Computed values

1. ZrTiAs2 (R3m), neutral point defect As_Zr, 28 atoms per supercell, pure elements as reference: SevenNet-0 (machine-learned potential) defect formation energy 2.97 eV
2. Ca2MgAu (P4/mmm), neutral point defect Ca_Mg, 32 atoms per supercell, pure elements as reference: r2SCAN+SOC (remark: doubtful: it includes the strain energy of another functional's geometry) defect formation energy 0.30 eV
3. Pt3Se4 (R-3m), neutral point defect N_i, 28-atom host supercell, Se-rich regime: rVV10 defect formation energy 3.06 eV
4. Mg3La3Ir2Au (P31m), neutral point defect Mg_Ir, 27 atoms per supercell, pure elements as reference: PET-MAD-S 1.6 (machine-learned potential) defect formation energy 1.88 eV
5. rock-salt LaS, neutral point defect H_i, 32-atom host supercell, S-rich regime: GGA-PBEsol defect formation energy -0.08 eV
6. CeCuGe (P63/mmc), neutral point defect Vac_Ce, 24 atoms per supercell, pure elements as reference: HSE (remark: doubtful: it includes the strain energy of another functional's geometry) defect formation energy 5.27 eV
7. K2IrF6 (P-3m1), neutral F vacancy, 27-atom cell, from the pure elements: r²SCAN defect formation energy 4.14 eV
8. Ag3As2O8 (P-1), neutral point defect Vac_Ag (4-fold site), 26 atoms per supercell, pure elements as reference: r2SCAN+SOC (remark: doubtful: it includes the strain energy of another functional's geometry) defect formation energy 2.29 eV
9. KCuHfS3 (Cmcm), neutral point defect Cu_Hf, 36 atoms per supercell, pure elements as reference: SOGGA (remark: doubtful: it includes the strain energy of another functional's geometry) defect formation energy 6.34 eV
10. PbGe2Br6 (R-3m), neutral point defect Pb_Ge, 36 atoms per supercell, pure elements as reference: HSE (remark: doubtful: it includes the strain energy of another functional's geometry) defect formation energy -1.14 eV
11. GaAlSeS (P3m1), neutral point defect S_i, 36 atoms per supercell, pure elements as reference: r2SCAN+D3(BJ)+SOC (remark: doubtful: it includes the strain energy of another functional's geometry) defect formation energy 1.51 eV
12. Ti4WAl2C3 (R3m), neutral W vacancy, 40-atom cell, from the pure elements: HSE (remark: doubtful: it includes the strain energy of another functional's geometry) defect formation energy 2.85 eV
13. Ti6IrGe2 (P-62m), neutral Ge vacancy, 27-atom cell, from the pure elements: r²SCAN defect formation energy 3.83 eV
14. CaMg3O4 (Pmmm), neutral point defect Vac_O (site 2 of 3), 32 atoms per supercell, pure elements as reference: r²SCAN defect formation energy 7.14 eV
15. InGa3P2As2 (R3m), neutral point defect Ga_P (site 3 of 4), 48 atoms per supercell, pure elements as reference: r²SCAN defect formation energy 2.50 eV
16. Pd9Cu2Zn (P4/mmm), neutral point defect Vac_Pd (site 1 of 4), 48 atoms per supercell, pure elements as reference: PET-OMAD-S (machine-learned potential) defect formation energy 1.27 eV